Computed values

Task: estimate the r²SCAN+rVV10 result for Cs2PtPo2 (Immm).
Answer: electron DOS effective mass 1.7 m_e, effective density of states at the conduction band edge at 300 K 5.5e+19 cm^-3, splitting between the lowest and second-lowest conduction bands 1.75 eV, hole effective mass 1.0 m_e, hole density-of-states effective mass 1.2 m_e and VB effective density of states at 300 K 3.2e+19 cm^-3

Q: What does r²SCAN+rVV10 give for In2SrTe2Se2 (Cccm)?
A: The electron DOS effective mass is 1.2 m_e, the effective density of states at the conduction band edge at 300 K is 3.4e+19 cm^-3, the splitting between the lowest and second-lowest conduction bands is 0.32 eV, the hole effective mass is 0.72 m_e, the hole density-of-states effective mass is 1.2 m_e and the VB effective density of states at 300 K is 3.2e+19 cm^-3.

Task: estimate the r²SCAN+rVV10 result for MnLaSe3 (P21/c).
Answer: electron DOS effective mass 2.3 m_e, effective density of states at the conduction band edge at 300 K 8.6e+19 cm^-3, energy separation to the next conduction band of the same spin 0.01 eV, hole effective mass 0.64 m_e, hole density-of-states effective mass 2.2 m_e and VB effective density of states at 300 K 8e+19 cm^-3

Q: What does r²SCAN give for HfO(SO4) (C2/c)?
A: The electron DOS effective mass is 6.6 m_e, the effective density of states at the conduction band edge at 300 K is 4.2e+20 cm^-3, the splitting between the lowest and second-lowest conduction bands is 0.00 eV, the hole effective mass is 4.4 m_e, the hole density-of-states effective mass is 11 m_e and the VB effective density of states at 300 K is 9.2e+20 cm^-3.

Q: What does r²SCAN give for Li5AmO5 (C2/m)?
A: The electron DOS effective mass is 7.9 m_e, the effective density of states at the conduction band edge at 300 K is 5.6e+20 cm^-3, the energy separation to the next conduction band of the same spin is 0.21 eV, the hole effective mass is 10 m_e, the hole density-of-states effective mass is 11 m_e and the VB effective density of states at 300 K is 9.2e+20 cm^-3.

Task: estimate the r²SCAN result for CaAgNa2F6 (P1).
Answer: electron DOS effective mass 11 m_e, effective density of states at the conduction band edge at 300 K 9.4e+20 cm^-3, energy separation to the next conduction band of the same spin 3.88 eV, energy separation to the opposite-spin conduction band minimum 3.83 eV, hole effective mass 14 m_e and hole density-of-states effective mass 13 m_e

Q: What does r²SCAN+U give for Mn4LiO8 (P212121)?
A: The electron DOS effective mass is 3.8 m_e, the effective density of states at the conduction band edge at 300 K is 1.8e+20 cm^-3, the energy separation to the next conduction band of the same spin is 0.00 eV, the hole effective mass is 12 m_e, the hole density-of-states effective mass is 15 m_e and the VB effective density of states at 300 K is 1.4e+21 cm^-3.

Q: What does r²SCAN+rVV10 give for HfCrTlSe4 (P2/m)?
A: The electron DOS effective mass is 0.87 m_e, the effective density of states at the conduction band edge at 300 K is 2e+19 cm^-3, the energy separation to the next conduction band of the same spin is 0.08 eV, the hole effective mass is 0.50 m_e, the hole density-of-states effective mass is 0.93 m_e and the VB effective density of states at 300 K is 2.3e+19 cm^-3.

Q: What does r²SCAN+rVV10 give for Rb3Pr2SmSe6 (C2/m)?
A: The electron DOS effective mass is 1.3 m_e, the effective density of states at the conduction band edge at 300 K is 3.8e+19 cm^-3, the splitting between the lowest and second-lowest conduction bands is 0.32 eV, the hole effective mass is 0.78 m_e, the hole density-of-states effective mass is 1.5 m_e and the VB effective density of states at 300 K is 4.4e+19 cm^-3.

Task: estimate the r²SCAN result for NbCuO3 (P21/c).
Answer: electron DOS effective mass 1.5 m_e, effective density of states at the conduction band edge at 300 K 4.6e+19 cm^-3, splitting between the lowest and second-lowest conduction bands 0.10 eV, hole effective mass 3.2 m_e, hole density-of-states effective mass 6.8 m_e and VB effective density of states at 300 K 4.4e+20 cm^-3

Task: estimate the r²SCAN+rVV10 result for Na2RbCsBr4 (P2/m).
Answer: electron DOS effective mass 0.36 m_e, effective density of states at the conduction band edge at 300 K 5.5e+18 cm^-3, splitting between the lowest and second-lowest conduction bands 0.86 eV, hole effective mass 2.9 m_e, hole density-of-states effective mass 3.6 m_e and VB effective density of states at 300 K 1.7e+20 cm^-3

Task: estimate the r²SCAN+rVV10 result for C12H17BrO2 (P-1).
Answer: electron DOS effective mass 12 m_e, effective density of states at the conduction band edge at 300 K 9.8e+20 cm^-3, splitting between the lowest and second-lowest conduction bands 0.04 eV, hole effective mass 38 m_e, hole density-of-states effective mass 11 m_e and VB effective density of states at 300 K 9.7e+20 cm^-3